Simulation summary

According to PET-OMat-S (machine-learned potential), trigonal Pd2Au7Sn3 (#156) has a lowest optical phonon at the zone centre (negative if imaginary) of 15.75 cm⁻¹.
At the SevenNet-l3i5 (machine-learned potential) level, TaPV2O10 (P4) shows a lowest optical phonon at the zone centre (negative if imaginary) of 48.97 cm⁻¹.